First-principles data

[r²SCAN+U] Cs2Ni2As4O11 in P1: heat of formation = -1.56 eV atom⁻¹
[r2SCAN meta-GGA] Pt: net magnetic moment μ = 0.00 Bohr magnetons per atom
[GGA-PBE] AlIr4TaLi2 in P4/mmm: net magnetic moment μ = 0.00 Bohr magnetons per atom
[r2SCAN meta-GGA] MoU2 in Fmmm: ρ_calc = 16.81 g/cm3, energy relative to the most stable decomposition products = 88 meV atom⁻¹, cohesive energy (E_coh) = 5.43 eV atom⁻¹, Fermi-level density of states = 1.52 per eV per atom
[the learned potential PET-OMATPES, at its own relaxed structure and not DFT's] Re2MnO6 in C2/m: equilibrium volume predicted by a machine-learned interatomic potential = 10.83 Å³ per atom, MLIP formation energy (MLIP-relaxed structures) = -1.701 eV atom⁻¹, formation energy with respect to competing phases, with relaxations and energies from the same ML interatomic potential = 0.0 meV atom⁻¹
[r²SCAN+rVV10] MgNaAs in F-43m: heat of formation = -0.70 eV atom⁻¹
[r2SCAN meta-GGA] Lu2Pd2ZnGa in P-62m: net magnetic moment μ = 0.00 Bohr magnetons per atom
[GGA-PBEsol] CdNi2Mg5Sm2 in C2/m (remark: 4f moments left out): net magnetic moment μ = 0.00 Bohr magnetons per atom
[r²SCAN+U+rVV10] MnPtF6 in R-3: largest local moment = 4.19 μB, μ0M = 0.00 T, lowest energy among non-FM spin configurations, referenced to FM = -5 meV per magnetic atom
[r2SCAN meta-GGA] Co2La9N9 in I4/mmm: net magnetic moment μ = 0.00 Bohr magnetons per atom
[HSE06 hybrid DFT] MgBr2O6 in P-3: calculated Eg = 5.49 eV
[r2SCAN meta-GGA] Tl2SiTe3 in P-1: heat of formation = -0.27 eV atom⁻¹